Compound & Symmetry & System & Theory & Remark & Result & measured \\
\hline
ordered MnSe$_{0.25}$Te$_{0.75}$ & P4mm, #99 & (001) plane strained biaxially by -1% & rev-vdW-DF2 & - & largest spin moment on one atom 3.524 μB; energy relative to the unstrained cell 0.893 meV/atom; mean in-plane stress, positive in tension -0.523 GPa & - \\
MnCoNi2 & Pmmm & +0.75% uniaxial strain along [010] & DFT-LDA & - & magnetic moment 1.36 μB per atom & - \\
C$_{5}$Si$_{7}$ & P3m1, #156 & - & DFT (PBEsol) & - & volume 11.7 Å³ per atom & - \\
BiLiSe$_{6}$Zr$_{2}$ & Pmm2, #25 & - & DFT (PBEsol) & - & density 5.090 g/cm³; mean distance to the nearest neighbour 2.585 Å; lattice constant a 5.160 Å; lattice constant b 10.34 Å; lattice constant c 5.335 Å; mean distance from the Se site to its first shell of neighbours 2.709 Å & - \\
Fe$_{2}$O$_{6}$SrZr & P4/mmm, #123 & pressurized to 16 GPa & DFT (PBEsol) & - & magnetic moment 0.32 μB per atom & - \\
NiSi$_{4}$Ti & P2/c, #13 & - & DFT (PBE) & doubtful: it includes the strain energy of another functional's geometry & formation energy -0.27 eV per atom & - \\
MgSSeZn & P3m1, #156 & - & r2SCAN meta-GGA & - & electron effective mass 0.21 electron masses & - \\
H$_{2}$KO$_{3}$PS & Cm, #8 & (010) plane strained biaxially by +0.5% & PBE0@PBE & - & calculated band gap 6.74 eV & - \\
rhombohedral Sb & - & +1.5% strain applied along the [11$\bar{2}$0] axis & DFT (PBE) & - & lattice constant a 4.377 Å; lattice constant c 11.43 Å; density 6.333 g/cm³; mean distance to the nearest neighbour 2.947 Å; shortest distance from Sb to its first shell of neighbours 2.947 Å; longest distance from Sb to its first shell of neighbours 2.967 Å & unstrained Sb (rhombohedral, R-3m): a = 4.307, c = 11.273 Å (hexagonal axes); unstrained Sb (α, R-3m): density = 6.68 g/cm³ \\
cubic perovskite O$_{3}$PbSn & - & - & optB88-vdW & - & shear modulus (Hill average) 85.69 GPa; Young's modulus (Hill average) 217.5 GPa; elastic constant C11 285.2 GPa; elastic constant C12 93.13 GPa; elastic constant C44 79.43 GPa & - \\
Al$_{2}$BFe$_{3}$ & P4$_{3}$32, #212 & - & DFT (PBE) & - & largest spin moment on one atom 1.730 μB & - \\
Li$_{3}$PS$_{3}$Se & Ama2, #40 & - & DFT (PBE) & - & energy relative to the Cm order 2.685 meV/atom & - \\
As$_{4}$Sn$_{3}$ & P6$_{3}$/m, #176 & - & DFT (PBE) & - & density of states within about 0.4 eV of the Fermi level 0.293 states/eV per atom; elastic constant C11 40.76 GPa; elastic constant C12 22.88 GPa; elastic constant C13 19.96 GPa; elastic constant C33 58.62 GPa; elastic constant C44 -0.63 GPa & - \\
CuAu-ordered Al$_{0.5}$Ga$_{0.5}$N & P$\bar{4}$m2, #115 & - & PBE0 & - & calculated band gap 4.68 eV & - \\
Bi2SbS3 & P-3m1 & at 0.5 GPa & DFT-LDA & - & volume 22.8 Å³ per atom & - \\
GeSiO4 & P21 & - & revPBE+D3(BJ) & - & hole mass (harmonic mean over directions) 2.774 m_e & - \\
O$_{6}$S$_{2}$Si & P2$_{1}$/c, #14 & - & DFT-LDA & - & formation energy -1.97 eV per atom & - \\
AlIn$_{2}$P$_{3}$ & P3m1, #156 & +1.6% strain applied along the [0001] axis & DFT (PBE) & - & mean transverse strain -0.337 % & - \\
Co$_{8}$NiRu & P3m1, #156 & - & WC & - & magnetic moment 1.26 μB per atom & - \\
O$_{6}$PbSnY$_{2}$ & R$\bar{3}$, #148 & with the lattice vectors of La$_{2}$PbSnO$_{6}$ & DFT-LDA & - & calculated band gap 2.67 eV & - \\
CGeSi$_{4}$ & P3m1, #156 & - & DFT (PBEsol) & - & volume 17.0 Å³ per atom & - \\
Hg3STe2 & P3m1 & +1.5% uniaxial strain along [0001] & DFT-LDA & - & volume 30.7 Å³ per atom & - \\
PdAg3Cu2Sn2 & Pm & +0.5% biaxial strain in the (100) plane & DFT (PBEsol) & - & longest distance from Pd to its first shell of neighbours 3.046 Å; strain normal to the (100) plane -0.579 % & - \\
C$_{6}$CrTa$_{5}$ & Cmmm, #65 & - & DFT (PBE) & - & density of states within about 0.4 eV of the Fermi level 0.315 states/eV per atom; spin polarisation near the Fermi level 1.59 %; largest spin moment on one atom 1.974 μB & - \\